Simulation summary

With optB88-vdW//rev-vdW-DF2, we obtain for the reaction Ti(N(CH3)2)Cp(NH)* → Ti(N(CH3)2)CpN* + H* on N/Ti-terminated TiN(100) (remark: this method puts whole depositions too far uphill) an energy change of the surface reaction, each species adsorbed on its own of 0.86 eV.